Calculated properties

## the reaction HCOOH* → COOH* + H* on Ru(0001) precovered with 1.3 PhEt per nm², 1.59 nm² cell, PhEt: ethylbenzene
r2SCAN+rVV10//rev-vdW-DF2 results
remark: not checked against measurements
ΔE of reaction with adsorbates at infinite separation: -1.25 eV

## bare tungsten(110), reaction [C7H5O]* + MoCl5 → Cl* + [C7H5O]MoCl4* at a full inhibitor layer of benzaldehyde (bound by benzaldehyde → C7H5O* + ½ H2; 2.0 per nm²), 1.48 nm² surface unit cell
r2SCAN+rVV10 results
reacting Mo···O separation at the transition state: 2.21 Å
reacting Mo···Cl separation at the transition state: 2.37 Å
reacting Cl···W separation at the transition state: 3.72 Å

## free-standing (112) slab of tetragonal (P42/nmc) Hf0.5Zr0.5O2 with 8 cation layers, Miller indices referred to a 3.6 × 3.6 × 5.2 Å cell, alternating Hf and Zr planes, 3 H2O adsorbed per 37 Å² cell on each surface
r2SCAN+rVV10 results
remark: not checked against measurements; it may have no barrier to the lower form; only metastable
E − E_ref (ref.: bulk monoclinic P21/c with isolated H2O at 0 K): 26.7 meV per cation
excess energy over the most stable geometry identified for the same slab: 79 meV per cation

## inverse spinel dizinc stannate [P4122], interstitial K atom (K_i)
r2SCAN with HSE06 band edges results
remark: a lower state may be missing
q_max (stable charge states): 1 e
lowest stable charge state: 0.00 e

## LiF (100), reaction Li* + F* + Zn(C2H5)2(g) → Li vacancy + Li(C2H5)(g) + ZnF(C2H5)(g) at a top Li atom (originally bonded to 5 F), surface unit cell of 1.18 nm²
ωB97M-V//r2SCAN+rVV10 results
remark: r2SCAN+rVV10 missed its lab check on which materials etch
overall reaction energy per removed atom: 5.58 eV

## O vacancy near the interface of HfO2/SiO2 on Si(001), 2.6 Å into the amorphous SiO2 from interface 3, the second interface of SiO2 with HfO2, at a site bonded to 1 Hf + 1 Si
HISS results
remark: one site in one model; the same calculation in HSE06 missed its lab check
effective Hubbard correlation energy U of the defect at charge +1: 0.08 eV

## gas-phase dissociation IrCp(CO)2 → Ir(CO)2 + Cp
ωB97M-V//ωB97X-D3(BJ) results
remark: not checked against measurements
bond dissociation energy D_0: 4.02 eV

## gas-phase reaction GaMe2(OEt) → GaMe2(OH) + C2H4
ωB97M-V//PBE0-D3(BJ) results
remark: not checked against measurements
one-step enthalpy of the transition state relative to the reactants at 298 K: 260.6 kJ mol⁻¹
ΔG‡ (298 K, 1 bar), one step: 258 kJ mol⁻¹
ΔG‡ (500 K, 1 bar), one step: 256 kJ mol⁻¹
ΔG‡ (700 K, 1 bar), one step: 254 kJ mol⁻¹

## V_O defect in amorphous InGaZnO4 generated with a cooling rate of 3 K/ps, model 6 (168 atoms/cell)
DD-PBE0 + transition-state theory with r2SCAN prefactors results
remark: a learned potential made the glass; not checked against measurements
log₁₀ D_eff (cm² s⁻¹) at 100 °C, accounting for trapping in charge state 0, with the Fermi level at the conduction-band minimum: -24.1
log₁₀ D_eff (cm² s⁻¹) at 200 °C, accounting for trapping in charge state 0, with the Fermi level at the conduction-band minimum: -19.3
log₁₀ D_eff (cm² s⁻¹) at 300 °C, accounting for trapping in charge state 0, with the Fermi level at the conduction-band minimum: -16.2
log₁₀ D_eff (cm² s⁻¹) at 400 °C, accounting for trapping in charge state 0, with the Fermi level at the conduction-band minimum: -14.0

## polar orthorhombic (Pca21) Hf0.5Zr0.5O2 with Mg on 3.12% of the cation sites and compensating vacancies on 1.56% of the O sites, (001) film at -1% biaxial strain, one quasi-random Zr16Hf15MgO63 cell
r2SCAN+rVV10 results
mean net Bader charge of Mg: 1.77 e
mean net Bader charge of Hf: 2.73 e
mean net Bader charge of Zr: 2.69 e
mean net Bader charge of O: -1.36 e

## H/Si(001)-(2×1) with ε∥ = −3.0%, reaction H* + H* → H2(g) (recombinative desorption) at neighbouring atoms of two dimers in one row (Si-H and Si-H), surface cell area 2.22 nm²
r2SCAN+rVV10 results
remark: not checked against measurements
reaction energy including product desorption: 2.35 eV
reaction energy to the adsorbed products, before desorption: 2.31 eV
desorption energy E_des (gaseous product): 0.04 eV

## HfCl4 adsorbed on the bare a-Al2O3 surface (a = amorphous), coverage 0.90 per nm², reacted: split into HfCl3 (on Al and O) and Cl (on Al), 1 Hf-Cl bond opened
RPBE-D3//r2SCAN+rVV10 results
remark: not checked against measurements; one small patch, and a learned potential made the glass; other products may be lower
adsorption energy with surface reaction, referenced to the gas-phase molecule (exothermic negative): -2.64 eV

## the gas-phase dissociation BiOF → BiF + O
ωB97M-V//ωB97X-D3(BJ) results
remark: not checked against measurements
bond dissociation energy D_0: 3.46 eV

## phosphorus–rhenium neutral-atom pair in isolation, state: lowest found, energy reference: free atoms
scalar-relativistic MP2 results
remark: not checked against measurements; lacks spin-orbit coupling, which matters here
pair potential V(r) at r = 0.9 Å: 194.0 eV
pair potential V(r) at r = 1 Å: 120.1 eV
pair potential V(r) at r = 1.1 Å: 75.04 eV
pair potential V(r) at r = 1.2 Å: 47.78 eV
pair potential V(r) at r = 1.3 Å: 29.60 eV
pair potential V(r) at r = 1.4 Å: 16.91 eV

## the gas-phase reaction SnH3Et → SnH4 + C2H4
r2SCAN-D4//PBE0-D3(BJ) results
remark: not checked against measurements
one-step enthalpy of the transition state relative to the reactants at 298 K: 330.3 kJ mol⁻¹

## a free-standing (110) film of 8 cation layers cut from monoclinic (P21/c) HfO2, with 3 HF taken up on each face per 38 Å² cell
r2SCAN on r2SCAN+rVV10 geometries results
remark: not checked against measurements; sensitive to the arrangement of H
magnitude of the vacuum potential step across the slab: 0.00 eV

## a free-standing (100) film of 8 cation layers cut from rock salt (Fm-3m) MgO, 2×2 cell, with 2 NH3 taken up on each face per 35 Å² cell
one-shot HSE06 on r2SCAN+rVV10 orbitals and geometries results
remark: not checked against measurements
surface formation energy (mean of both faces, relative to the crystal and free NH3 at 0 K): 0.69 J m⁻²
energy relative to the bulk rock salt (Fm-3m) phase and free NH3 at 0 K: 93.6 meV per cation
reaction energy per NH3 taken up by the bare film (negative if exothermic): -0.323 eV

## dissociative electron attachment to gas-phase SbF producing Sb⁻ and F
ωB97M-V//ωB97X-D3(BJ) results
remark: not checked against measurements
thermodynamic energy threshold E_thr at 0 K: 3.10 eV

## the reaction CHCHC* → CCHC* + H* on Ir(211)
optB88-vdW//rev-vdW-DF2 results
remark: not checked against measurements
ΔE of reaction with adsorbates at infinite separation: 0.40 eV

## Cu2HfIn [Fm-3m], monocrystalline with (001) top facet, current flow in the plane of that facet and normal to [110], zero surface specularity
r2SCAN + a Boltzmann size-effect model results
remark: not checked against measurements; its bulk resistivity comes from a calculation that missed its lab check
295 K resistivity of a 5 nm-thick film: 21.6 uOhm cm
295 K resistivity of a 10 nm-thick film: 17.5 uOhm cm
295 K resistivity of a 20 nm-thick film: 15.1 uOhm cm

## amorphous multicomponent oxide with In, Ga and Zn cations in a mole ratio of 10:1:1, Ga atom (neighbours O at 1.80, 1.83 and 1.84 Å; nearest metal Ga at 3.06 Å; 1.93 Å from the defect) with the most spin in its sphere at an O vacancy (charge +1; the missing O was bonded to 2 Ga and 1 Zn; nearest metals Ga at 1.8 Å, Ga at 1.9 Å, Zn at 2.1 Å, Ga at 3.2 Å and In at 3.5 Å)
LAK on r2SCAN geometries results
remark: not checked against measurements; a learned potential made the glass; it may ionize in a larger cell; the isotropic part lacks core polarization; this form is never the stable one in HSE06
⁶⁹Ga Fermi-contact hyperfine constant: 710 MHz
⁶⁹Ga principal hyperfine coupling (smallest in magnitude): 664 MHz
gallium-69 principal hyperfine parameter A of intermediate magnitude: 667 MHz
⁶⁹Ga hyperfine coupling Azz (largest-magnitude principal value): 801 MHz

## SnO2 (P42/mnm) with Hf on 6.25% of the Sn sites (1.7×10²¹ cm⁻³), periodic array of neutral dopants, at the undoped r2SCAN lattice, no spin-orbit coupling
r²SCAN results
remark: not checked against measurements
zone-folding-corrected conduction-band group velocity relative to the undoped band's, at the Fermi level that one electron per dopant would give: 0.98
retained spectral weight (unfolded conduction band, at the level for 1 electron/dopant): 94 %
hafnium admixture in the conduction band at the level reached if each dopant gave one electron: 0.9 %
fraction of the conduction band on the replaced host atom prior to doping, at the filling level for one electron per dopant: 3.2 %

## iridium dioxide (IrO2) [P42/mnm], Cu diffusion via vacancies, substitutional on the Ir site, paired with V_Ir
PBEsol on r2SCAN geometries results
remark: not checked against measurements; a structure wasn't relaxed in its final electronic state; activation energies built on it missed their lab check
migration energy along [001]: 4.53 eV
upper bound on the barrier to 3D long-range migration, Em: 4.64 eV
energy of the highest solute–vacancy exchange transition state above the lowest-energy solute–vacancy pair: 1.99 eV

## gallium(III) arsenide (GaAs) [F-43m], Bi substituting for As at the (110) antiphase boundary, laterally displaced from the ideal structure, net charge 0 e (e > 0)
HSE06 on r2SCAN geometries (VASP) results
remark: not checked against measurements; the reference site may not be converged
ΔE_seg (site adjacent to the fault plane, nearest position, negative = segregation favored): -0.272 eV